InSbSeTe2, atomically thin sheet, same cell size and shape as BiSbSeTe2 by HSE06 (remark: doubtful) → electron affinity 4.80 eV
HfSSe, atomically thin sheet by PBE → electron affinity 4.92 eV